* amorphous In-Zn-O with In:Zn = 1:2, Zn atom (bonded to 4 O; 3.24 Å from the defect) at an O vacancy holding two H (charge 0; as two H on metals; the missing O was bonded to 2 In and 2 Zn; nearest metals Zn at 1.9 Å, In at 2.4 Å, Zn at 2.6 Å, In at 2.8 Å and Zn at 3.0 Å): r2SCAN (remark: such values missed their lab check; a learned potential made the glass) quadrupole coupling C_Q of ⁶⁷Zn 23.3 MHz, field-gradient asymmetry η 0.59